Computed values

1. Mn<sub>5</sub>Ge<sub>3</sub> (space group #229): r2SCAN meta-GGA (remark: doubtful) orbital moment of the most magnetic element 0.016 μB
2. CoFeMnScC (space group #47): r2SCAN meta-GGA (remark: doubtful) orbital moment of the most magnetic element 0.033 μB, energy of mixing from ScMnCo2C and ScMnFe2C in the P4/mmm structure 19.12 meV/atom
3. Co11Si5 (space group Pm-3m): r2SCAN meta-GGA (remark: doubtful) orbital moment of the most magnetic element 0.034 μB
4. Mn<sub>2</sub>LiNaCl<sub>6</sub> (space group #146): DFT-LDA orbital moment of the most magnetic element 0.004 μB, energy of mixing from NaMnCl3 and LiMnCl3 in the R-3 structure 4.465 meV/atom, Poisson's ratio (Hill average) 0.330, longitudinal speed of sound in a polycrystal 4.474 km/s, transverse speed of sound in a polycrystal 2.255 km/s, elastic Debye temperature 277.6 K
5. MgFeIr2 (space group Fm-3m), (110) surface, 8.5 Å film: r2SCAN meta-GGA (remark: doubtful) orbital moment of the most magnetic element 0.100 μB
6. Ni<sub>12</sub>Co<sub>2</sub>TiZr (space group #139): r2SCAN meta-GGA orbital moment of the most magnetic element 0.075 μB, energy of mixing from TiCoNi6 and ZrCoNi6 in the P4/mmm structure 3.565 meV/atom, Poisson's ratio (Hill average) 0.316, longitudinal speed of sound in a polycrystal 6.003 km/s, transverse speed of sound in a polycrystal 3.112 km/s, elastic Debye temperature 460.4 K
7. CoBa<sub>2</sub>N<sub>2</sub> (space group #139), (001) surface plane, 12.7 Å film: r2SCAN meta-GGA (remark: doubtful) orbital moment of the most magnetic element 0.106 μB
8. bcc Fe (space group Im-3m): DFT (PBEsol) orbital moment of the most magnetic element 0.044 μB
9. FeCrNb<sub>4</sub>B<sub>4</sub> (space group #83): r2SCAN meta-GGA orbital moment of the most magnetic element 0.054 μB, energy of mixing from Nb2FeB2 and Nb2CrB2 in the P4/mbm structure -6.336 meV/atom, Poisson's ratio (Hill average) 0.210, longitudinal speed of sound in a polycrystal 8.149 km/s, transverse speed of sound in a polycrystal 4.940 km/s, elastic Debye temperature 721.6 K